Calculated properties

Compound & Space group & System & Functional & Result \\
\hline
Na$_2$HgSe$_2$ & No. 139 & Pb$_{\mathrm{Na}}$ center, 1 out of 10 & DFT (r2SCAN) & cell length a 4.255 Å; mean dopant-site bond length (CN = 5) 3.110 Å; relative change in volume per atom 0.757 % \\
ScRh$_3$C & No. 221 & Ti$_{\mathrm{Sc}}$ center, 1 out of 8 & DFT (r2SCAN) & cell length a 4.065 Å; mean dopant-site bond length (CN = 12) 2.805 Å; relative change in volume per atom -0.311 % \\
Zr$_5$Te$_4$ & No. 87 & P$_{\mathrm{Te}}$ center, 1 out of 12 & DFT (r2SCAN) & cell length a 10.83 Å; lattice parameter c 3.866 Å; mean dopant-site bond length (CN = 6) 2.711 Å; relative change in volume per atom -0.990 % \\
YAu$_2$Si$_2$ & No. 139 & Sn$_{\mathrm{Si}}$ center, 1 out of 10 & DFT (r2SCAN) & cell length a 4.291 Å; lattice parameter c 10.26 Å; mean dopant-site bond length (CN = 5) 2.719 Å; relative change in volume per atom 2.757 % \\